We ran PBEsol+DMFT at 600 K with a fixed double counting on NiCo₃ in I4/mmm and found that its smaller of the magnetic-ion shares of the valence and conduction band edge states in DMFT, taken as 0 when no gap exists or a wide band sets it is 0.00 %.

We ran r2SCAN+U on MoTa₂O₆ in P3̄1m and found that its bulk modulus K is 192 GPa.

When MnFe2CoPt4 in P4/mmm is calculated with r2SCAN with spin-orbit coupling in second variation, the orbital magnetic moment of the most magnetic atom (r2SCAN) is 0.026 μ_B.

When Co4NiGa5 in P4/m is calculated with r2SCAN, the magnetic moment is 0.0 μ_B/atom.

We ran r2SCAN on Pd₈Co₆Hf in P3̄ and found that its theoretical density is 11.20 g/cm^3, its signed distance to the hull of all other phases (positive above) is 75 meV per atom, its crystal binding energy relative to isolated atoms is 4.70 eV per atom and its electronic DOS g(E_F) is 0.62 per eV per atom.

We ran r2SCAN+rVV10 on Al₂MgTeSe₃ in P2/m and found that its theoretical density is 4.06 g/cm^3, its signed distance to the hull of all other phases (positive above) is 7 meV per atom and its crystal binding energy relative to isolated atoms is 3.87 eV per atom.

When WCo₃N₅ in P3m1 is calculated with r2SCAN, the V/N is 10 Å³ per atom.

When SbTe₂IO₁₂ in P1̄ is calculated with diffusion Monte Carlo on cohesion (with LDA's fixed nodes), the diffusion Monte Carlo cohesive energy is 3.24 eV per atom.

We ran r2SCAN+DMFT at 600 K with a fixed double counting on Pd₅TiSe in P4/mmm (double counting: fixed, bands: r2scan, kelvin: 600) and found that its smaller of the magnetic-ion shares of the valence and conduction band edge states in DMFT, taken as 0 when no gap exists or a wide band sets it is 0.00 %.

When ZnTa in Pmna is calculated with r2SCAN, the magnetic moment is 0.0 μ_B/atom.

When Ba4Mn2TiSnO11 in P42/mmc is calculated with r2SCAN, the shear modulus μ is 82 GPa and the elastic modulus is 207 GPa.

When MnTi₂Sc in F4̄3m is calculated with r2SCAN, the V/N is 18 Å³ per atom.

We ran r2SCAN+rVV10 on Pb₄OS₃ in Pm3̄m and found that its heat of formation is -0.6 eV per atom.

We ran r2SCAN on NiFeB in Fmmm and found that its V/N is 9 Å³ per atom.

We ran PBEsol on Mn3Ni2Be20Al5 in C2 and found that its magnetic moment is 0.1 μ_B/atom.

We ran r2SCAN+U on Ruddlesden–Popper Sr3V2O7 in I4/mmm and found that its calculated smallest direct gap is 0.64 eV.

When La2AlWN5 in P42/mbc is calculated with r2SCAN, the magnetic moment is 0.0 μ_B/atom.

We ran r2SCAN on IrCu₂O₅ in C2/c and found that its V/N is 10 Å³ per atom.

We ran r2SCAN+U on the (121) surface of FeMoF6 in Imma and found that its surface energy per unit area is 0.5 J/m^2.

We ran r2SCAN+rVV10 on CrI2 in I41/amd and found that its magnetic moment is 0.0 μ_B/atom.

We ran r2SCAN+U on TiScMnO₅ in Cmc2₁ and found that its V/N is 12 Å³ per atom.

We ran r2SCAN+rVV10 on Ga₂Ge₃Bi₅ in Pm and found that its heat of formation is 0.1 eV per atom.

When SnV₂Sc₂Ge in I4mm is calculated with r2SCAN, the highest magnetic moment on any atom is 2.01 μ_B, the μ_0M_s is 0.00 T, the absolute value of the spin polarization at E_F is 0.00 % and the E(lowest non-FM order) − E(FM) is -243 meV per magnetic atom.

When Ti₄GeN₃ in P6₃/mmc is calculated with r2SCAN with the coupling to phonons, the r2SCAN Sommerfeld coefficient is 12.43 mJ/(mol K²).